SnCuAgSe4 [Imma, orthorhombic]
functional: DFT-r2SCAN
shortest Cu–Se bond length: 2.51 Å
shortest Ag–Se bond length: 2.54 Å
shortest Sn–Se bond length: 2.66 Å

CaLi3P2 [Immm, orthorhombic]
functional: DFT-r2SCAN
smallest phosphorus–phosphorus separation d_min: 2.24 Å
shortest Li–P bond length: 2.48 Å
smallest lithium–lithium separation d_min: 2.49 Å
shortest Li–Ca bond length: 2.95 Å

ZnPt6Y [P4/mmm, tetragonal]
functional: DFT-r2SCAN
smallest platinum–platinum separation d_min: 2.73 Å
shortest Pt–Zn bond length: 2.73 Å
shortest Y–Pt bond length: 2.84 Å

Pd6MnGe [P4/mmm, tetragonal]
functional: DFT-r2SCAN
shortest Pd–Ge bond length: 2.73 Å
smallest palladium–palladium separation d_min: 2.73 Å
shortest Mn–Pd bond length: 2.77 Å

RhCaSiN [P4/nmm, tetragonal]
functional: DFT-r2SCAN
shortest Si–N bond length: 1.68 Å
shortest Ca–N bond length: 2.32 Å
shortest Rh–Si bond length: 2.34 Å

PaBr11 [P-1, triclinic]
functional: r²SCAN+rVV10
smallest bromine–bromine separation d_min: 2.44 Å
shortest Pa–Br bond length: 2.67 Å

C10H5BrCl2N2 [P21, monoclinic]
functional: r²SCAN+rVV10
shortest C–H bond length: 1.08 Å
shortest C–N bond length: 1.32 Å
smallest carbon–carbon separation d_min: 1.38 Å
shortest C–Cl bond length: 1.73 Å
shortest C–Br bond length: 1.88 Å

La5Zn3 [P4/mmm]
functional: DFT-r2SCAN
shortest La–Zn bond length: 3.20 Å

Gd3La5O12 [P1, triclinic]
functional: DFT-r2SCAN
shortest Gd–O bond length: 2.28 Å
shortest La–O bond length: 2.37 Å

Rb4HI2Cl [P2/m]
functional: r²SCAN+rVV10
shortest Rb–H bond length: 3.19 Å
shortest Rb–Cl bond length: 3.28 Å
shortest Rb–I bond length: 3.56 Å

PaPr2Rb2Se6 [C2/m, monoclinic]
functional: r²SCAN+rVV10
shortest Pa–Se bond length: 2.87 Å
shortest Pr–Se bond length: 2.98 Å
shortest Rb–Se bond length: 3.44 Å

CaZrP2O8 [Pnma, orthorhombic]
functional: DFT-r2SCAN
shortest P–O bond length: 1.51 Å
shortest Zr–O bond length: 2.05 Å
shortest Ca–O bond length: 2.26 Å

NH4CdPO4·H2O [Pnma, orthorhombic]
functional: r²SCAN+rVV10
shortest H–O bond length: 0.98 Å
shortest N–H bond length: 1.03 Å
shortest P–O bond length: 1.52 Å
shortest Cd–O bond length: 2.22 Å

BeHgPO4 [Pna21, orthorhombic]
functional: DFT-r2SCAN
shortest P–O bond length: 1.53 Å
shortest Be–O bond length: 1.60 Å
shortest Hg–O bond length: 2.41 Å

In2Pd3IrY2 [P3m1, trigonal]
functional: DFT-r2SCAN
shortest Ir–In bond length: 2.72 Å
shortest Pd–In bond length: 2.73 Å
shortest Y–Ir bond length: 2.95 Å

Sc3Au2Zn4 [C2/m]
functional: DFT-r2SCAN
smallest zinc–zinc separation d_min: 2.46 Å
shortest Au–Zn bond length: 2.57 Å
shortest Sc–Zn bond length: 2.95 Å
shortest Sc–Au bond length: 2.96 Å

Pd3Sc5 [P63/mcm, hexagonal]
functional: DFT-r2SCAN
shortest Sc–Pd bond length: 2.81 Å
smallest scandium–scandium separation d_min: 2.82 Å

Ru3FeSc4 [I4/mmm, tetragonal]
functional: DFT-r2SCAN
shortest Sc–Ru bond length: 2.73 Å
shortest Sc–Fe bond length: 2.81 Å

Ni6Ca5Ge6 [Im-3m, cubic]
functional: DFT-r2SCAN
shortest Ni–Ge bond length: 2.45 Å
shortest Ca–Ge bond length: 2.98 Å
shortest Ca–Ni bond length: 2.99 Å

Cs2PtI4Br2 [I4/mmm]
functional: r²SCAN+rVV10
shortest Pt–Br bond length: 2.50 Å
shortest Pt–I bond length: 2.69 Å
shortest Cs–Br bond length: 3.93 Å

Pd4Li3Sb [I4/mmm, tetragonal]
functional: DFT-r2SCAN
shortest Li–Pd bond length: 2.60 Å
shortest Pd–Sb bond length: 2.68 Å

Zn2SrGe2 [C2/m, monoclinic]
functional: DFT-r2SCAN
shortest Zn–Ge bond length: 2.56 Å
shortest Sr–Ge bond length: 3.23 Å

SrCa2GeO [P4/mmm]
functional: DFT-r2SCAN
shortest Ca–O bond length: 2.38 Å
shortest Sr–O bond length: 2.48 Å
shortest Sr–Ge bond length: 3.37 Å

Y2MgIr4Sn3 [P-4m2]
functional: DFT-r2SCAN
shortest Ir–Sn bond length: 2.57 Å
shortest Mg–Ir bond length: 2.68 Å
shortest Y–Ir bond length: 3.24 Å